Simulation summary

| crystal | symmetry | case | method | result |
|---|---|---|---|---|
| molybdenum monoarsenide | P-6m2 | - | r2SCAN | volume 16.2 Å³/atom |
| Y2Pt2NiPdIn2 | P3m1 | 1 + 1 superlattice | HSE06 | density of electronic states g(E) within roughly 0.4 eV on either side of the Fermi level 0.462 states/eV per atom |
| Fe1 P1 Ta4 | P4/mcc | - | PBEsol+DMFT | computed band gap Eg 0.00 eV |
| Cu4 Rh1 Ti1 | F-43m | - | PBEsol | volume 12.3 Å³/atom |
| Ni2Pd2GeSi | P4/mmm | 2 + 2 superlattice | MACE-MPA-0 (machine-learned potential) | bulk modulus K 141 GPa |
| Hf1 N1 Zn1 Zr1 | C2/m | 2 + 2 superlattice | SG4 | density of electronic states g(E) within roughly 0.4 eV on either side of the Fermi level 0.429 states/eV per atom |
| Ge1 Ni3 Te2 | - | free-standing 2D crystal | r²SCAN+D3(BJ) | workfunction 4.40 eV |
| Ag1 Ce1 O1 S1 | P4/nmm | - | MACE-MPA-0 (machine-learned potential) | C44 38.37 GPa; maximum zone-centre phonon frequency ω_max of the modelled cell 370.8 cm⁻¹; VRH Poisson's ratio 0.276; aggregate compressional wave velocity VP 4.394 km s⁻¹; S-wave velocity of the polycrystalline material 2.443 km s⁻¹; Debye temperature from elastic constants 309.8 K |
| C2 Cu1 K1 | P42/mmc | - | r2SCAN | photon energy at which the absorption coefficient reaches 10 μm⁻¹ 2.411 eV; reflectance at 589 nm 18.91 %; optical constant n at 589 nm 2.538; 589 nm extinction coefficient 0.050; optical constant n at 193 nm 1.508; 193 nm extinction coefficient 0.500 |
| Ag1 Ba1 Bi2 Pd1 | P4/nmm | - | v2-sregTM | density of electronic states g(E) within roughly 0.4 eV on either side of the Fermi level 0.385 states/eV per atom |
| Ni1 Ti3 | Pm-3n | - | r2SCAN | ρ 5.638 g cm⁻³; ⟨dNN⟩ 2.533 angstrom; cell parameter a 4.921 angstrom; average distance from Ni to its 12 nearest neighbors 2.751 angstrom |
| Au2 Ni1 Sr1 | R3m | - | PET-OMat-S (machine-learned potential) | volume 22.9 Å³/atom |